According to CAM-B3LYP, K2PdSe10 (space group Pbam) (on the r2SCAN+rVV10 structure) has a computed E_g of 4.27 eV.